rev-vdW-DF2 run on Ta3WS7Se (Cm), nitrogen incorporated on the sulfur sublattice (site 6 of 7), sublattice concentration 1/21 (remark: doubtful: it includes the strain energy of another functional's geometry) finished: energy of substitution = 1.4 eV
PBEsol run on Y3Pt2Au3 (P31m), zirconium incorporated on the yttrium sublattice, sublattice concentration 1/9 finished: mean density of states in a window of roughly ±0.4 eV centred on EF = 0.576 states/eV per atom
rSCAN run on CaAg2Ge2 (I4/mmm) finished: mean density of states in a window of roughly ±0.4 eV centred on EF = 0.305 states/eV per atom
TASK run on LuO2 (010) surface (C2/m), 7.1 Å thick layer (remark: doubtful) finished: calculated minimum direct band gap = 3.890 eV
PBEsol run on CoPt5 (P4/mmm) finished: mean density of states in a window of roughly ±0.2 eV centred on EF = 1.381 states/eV per atom, near-EF spin polarization = -7.92 %, shear modulus (VRH average) = 86.12 GPa, Hill-averaged Young's modulus = 233.9 GPa, elastic tensor component C11 = 467.9 GPa, elastic tensor component C12 = 157.0 GPa
r²SCAN+rVV10 run on Ba4Ga (101) surface (I4/m), 11.6 Å thick layer (remark: doubtful: it includes the strain energy of another functional's geometry) finished: surface energy σ = 0.6 J/m2
SG4 run on IrB3 (P-6m2) finished: mean density of states in a window of roughly ±0.2 eV centred on EF = 0.396 states/eV per atom, mean magnitude of the group velocity on the Fermi surface = 5.871 10⁵ m/s
r²SCAN+SOC run on ScIn4GaN6 (P3), Al substituting for In (site 1 of 2), 1 in 12 (remark: doubtful: it includes the strain energy of another functional's geometry) finished: energy of substitution = -2.9 eV
r2SCAN run on PtPd3Ni4 (C2/m), gold incorporated on the palladium sublattice (next to 8 Ni and 4 Pd), sublattice concentration 1/12 finished: average of the 12 shortest interatomic distances from the doping site = 2.677 Å
MACE-MPA-0 (machine-learned potential) run on CsRbMg2Bi2 (P4mm), neutral rubidium on the cesium site, 48-atom supercell, referenced to the pure elements finished: E_f = 0.0 eV
HSE06 run on ordered SnS1.5Se0.5 (Cm) finished: calculated widest DOS gap near the Fermi level EF = 1.863 eV, calculated gap between the highest occupied and lowest unoccupied levels = 1.863 eV
HSE06+D3(BJ) run on PdSeS (P3m1), freestanding sheet, 1L nanosheet finished: calculated bandgap = 1.4 eV [experiment: bulk PdSeS (PdS2 type): band gap = 0.65 eV]